{"formula": "Sr4Ag2N", "sg": "I4/mmm", "xc": "PET-OMat-S (machine-learned potential)", "elastic constant C44 [GPa]": 4.76, "Poisson's ratio (Hill average)": 0.333, "longitudinal speed of sound in a polycrystal [km/s]": 3.141, "transverse speed of sound in a polycrystal [km/s]": 1.573, "elastic Debye temperature [K]": 166.3}
{"formula": "Mg2SSe2Zn", "sg": "Imm2, No. 44", "xc": "TPSSh", "computed band gap [eV]": 3.10}
{"formula": "InTe2Y", "sg": "Amm2, No. 38", "xc": "hybrid DFT (HSE06)", "computed smallest direct gap [eV]": 0.512, "hole mass (harmonic mean over directions) [m_e]": 0.117}
{"formula": "ZrTiSe4", "sg": "P2/m", "case": "-2% uniaxial strain along [010]", "xc": "rVV10", "density of states within about 0.2 eV of the Fermi level [states/eV per atom]": 0.216, "energy relative to the unstrained cell [meV/atom]": 2.905, "uniaxial stress, positive in tension [GPa]": -1.938}